HSE gives a (100)-oriented surface of Fe5B2 (iron boride) (Cmmm, #65) (5.8-Å-thick slab) a magnetic moment per atom of 2.1 μB/atom.
TM predicts that a (11-20) film of IrCo2Ni (about 8 Å thick) has a magnetic moment per atom of 1.2 μB/atom.
HSE gives the Hf-Co-Ni-Ga compound HfCoNiGa (F-43m, #216) a magnetic moment per atom of 0.5 μB/atom.
PBEsol+SOC predicts that Fe5NiAl6 (Cmmm) has a magnetic moment per atom of 0.2 μB/atom.
PBEsol+SOC gives ErNiC2 (Amm2) a magnetic moment per atom of 0.6 μB/atom.
HSE gives TbSeO3Cl(010) (Pnma, #62) (3.5-Å-thick slab) a magnetic moment per atom of 1.0 μB/atom.
GGA-PBEsol predicts that a (001)-oriented surface of Fe-Zn compound FeZn2 (I41/amd, #141) (5.4-Å-thick slab) has a magnetic moment per atom of 0.7 μB/atom.
HSE gives a (010) slab of Mn-Fe-Co compound MnFe3Co (about 8 Å thick, orientation given in the ordered crystal's axes, with platinum in place of the outermost manganese) a magnetic moment per atom of 2.5 μB/atom.
GGA-PBEsol predicts that the Nb-Mn-Ru-Ga compound NbMnRuGa (F-43m, #216) has a magnetic moment per atom of 0.2 μB/atom.
MS-PBEl gives the Cr-Fe-Pt compound CrFePt6 (P4/mmm, #123) a magnetic moment per atom of 0.9 μB/atom.
HSE predicts that a (110)-oriented surface of PdCrO4 (palladium chromium oxide) (I41md, #109) (6.7-Å-thick slab) has a magnetic moment per atom of 0.1 μB/atom.
SOGGA predicts that a (11-20)-oriented surface of Mo-Rh-Co compound MoRhCo2 (P3m1, #156) (6.6-Å-thick slab) has a magnetic moment per atom of 0.9 μB/atom.
r2SCAN+rVV10 predicts that a sheet of MnTa2F12 (P-1) (1 layer) has a magnetic moment per atom of 0.3 μB/atom.
r²SCAN predicts that the Fe-Co-Ni compound FeCo2Ni2 (P-1, #2) has a magnetic moment per atom of 1.6 μB/atom.
r²SCAN predicts that PuSbTe(100) (P4/nmm, #129) (6.4-Å-thick slab) has a magnetic moment per atom of 1.6 μB/atom.
r²SCAN predicts that the Ir-Co compound Ir3Co4 (P-1, #2) has a magnetic moment per atom of 1.1 μB/atom.
LDA+U gives CoBr2 (P-3m1) a magnetic moment per atom of 1.0 μB/atom.
GGA-PBEsol gives LiOsF6 (lithium osmium fluoride) (R-3, #148) a magnetic moment per atom of 0.4 μB/atom.
GGA-PBEsol gives the (110) surface of Pd5Ni (P4/mmm) (3.8 Å film) a magnetic moment per atom of 0.4 μB/atom.
PBEsol+SOC predicts that a (001)-oriented surface of GdS2 (gadolinium sulfide) (P21/c, #14) (3.9-Å-thick slab) has a magnetic moment per atom of 2.3 μB/atom.
GAM gives the Ni-In compound Ni5In (Cmmm, #65) a magnetic moment per atom of 0.3 μB/atom.
r²SCAN gives a (110)-oriented surface of Sc-Co-Cu-In compound ScCoCuIn (F-43m, #216) (4.4-Å-thick slab) a magnetic moment per atom of 0.0 μB/atom.
GGA-PBEsol gives Pd4Co3CuO8 (palladium cobalt copper oxide) (R-3m, #166) a magnetic moment per atom of 0.1 μB/atom.
r2SCAN+rVV10 predicts that a (010)-oriented surface of CuMnBiSe3 (copper manganese bismuth selenide) (P21/m, #11) (7.8-Å-thick slab) (remark: not the ground state) has a magnetic moment per atom of 0.8 μB/atom.